First-principles data

rutile tin(IV) oxide (space group #136), vacancy-assisted diffusion of substitutional Zr on Sn sites, path: the lowest for long-range travel, charge -4
functional: r2SCAN meta-GGA
remark: it may have changed its form; not checked against measurements
diffusion barrier at +2% equibiaxial strain in the (001) plane: 3.453 eV